At the r²SCAN level, Ga1 Gd1 O12 Sc3 Y1 (P1) shows a ΔEf of -2.84 eV atom⁻¹.
At the the study of a defect (r²SCAN, against HSE06's band edges) level, S on Si's site in HfZrSi2O8 (I-4m2) shows a formation energy of the defect with the Fermi level at mid-gap, under growth conditions that favour it of 1.43 eV.